crystal  symmetry  system  measured  theory  remark  εs
Sr₂AuP  No. 160  -  -  N12  doubtful  15.0
GeSiO4  I41md  -3% biaxial strain in the (001) plane  -  r2SCAN  -  10.8
Mg₂AgF₅  No. 63  -  -  PBEsol  -  6.4
Na₅NpO₆  No. 12  (100) biaxial strain, ε∥ = +2.25%, ε⊥ = 0  -  r2SCAN  -  13.7
Rb₃VSeTe₃  No. 160  -  -  PBEsol  doubtful  10.3
NaIrS₂  No. 164  -  -  LDA  doubtful  12.3
Al₅N₃As₂  No. 5  -  -  PBEsol  doubtful  13.2
LiLuPdGe  No. 216  -  -  PBEsol  doubtful  27.1
RTP (RbTiPO₅)  -  under 2.5 GPa pressure  RbTiPO5 (orthorhombic, Pna21) at ambient pressure: static permittivity 13 (single crystal, effective value)  PBEsol  -  19.2
CI₂OS  No. 14  -  -  r2SCAN+D3(BJ)  -  9.0
SrAg₂Te₂  No. 164  -  -  PBEsol  doubtful  14.5
Na2SiSe3  Cmc21  -  -  PBEsol  -  7.5